First-principles data

RPBE on r2SCAN geometries run on ZrN (space group Fm-3m), Ag migration by the vacancy mechanism, on N's site, paired with a vacancy of N (remark: not checked against measurements; activation energies built on it missed their lab check) finished: migration barrier (in all three dimensions) = 3.00 eV, top of the highest hop in which the guest moves (above the lowest guest-vacancy pair) = 2.40 eV
r2SCAN run on baddeleyite-type hafnium oxide, interstitial Cu (Cu_{i}) diffusion, path: the lowest for long-range travel, charge +2 (remark: not checked against measurements) finished: migration barrier = 3.15 eV
PBEsol run on Ni SIA diffusion along the Σ3(111)[1-10] STGB of CsCl-type NiAl (remark: not checked against measurements) finished: migration barrier (along [1-10]) = 1.94 eV, migration barrier (along [11-2]) = 1.94 eV, migration barrier in the easiest direction minus the bulk's = 1.74 eV, migration barrier in the easiest direction minus the bulk's, plus the segregation energy = -1.79 eV
r2SCAN run on diffusion of the Al vacancy along the (01-12) twin boundary in corundum Al2O3, defect charge state -3 (remark: not checked against measurements; no finite-size charge correction) finished: migration barrier (along [2-1-10]) = 0.85 eV, migration barrier (along [01-1-1]) = 0.98 eV, migration barrier in the easiest direction minus the bulk's = -1.35 eV
PBEsol run on single Zr adatom on L12-Al3Zr(111) with mixed Al/Zr termination, ideal truncation of the bulk crystal (remark: the same calculation in r2SCAN missed its lab check on pure metals' adatoms; its lowest form is Zr on Al's site plus Al adatom; uses lower magnetic states in which it wasn't relaxed) finished: migration barrier = 0.74 eV, activation energy of diffusion, formation plus migration (stoichiometric crystal at 300 °C) = 3.29 eV, migration barrier counted from the lowest metastable state on its path = 0.16 eV, saddle-point energy relative to the unreconstructed defect = 0.39 eV
r2SCAN run on diffusion of the Si self-interstitial along the (110) twin boundary in MnP-type NiSi (remark: not checked against measurements; the defect's lowest form includes an antisite, and might come apart) finished: migration barrier (along [001]) = 1.37 eV
r2SCAN run on CuAl2 (space group I4/mcm), Ru migration by the vacancy mechanism, on Al's site, paired with a vacancy of Al (remark: not checked against measurements; an upper bound; activation energies built on it missed their lab check) finished: migration barrier (in all three dimensions) = 1.19 eV, top of the highest hop in which the guest moves (above the lowest guest-vacancy pair) = 1.10 eV
RPBE on r2SCAN geometries run on tungsten carbide (space group P-6m2, No. 187), vacancy-assisted Mg migration, substitutional on the W site, paired with V_W (remark: not checked against measurements; activation energies built on it missed their lab check) finished: migration barrier (within the (001) plane) = 3.37 eV, upper bound on the migration barrier (in all three dimensions) = 3.89 eV, top of the highest hop in which the guest moves (above the lowest guest-vacancy pair) = 1.15 eV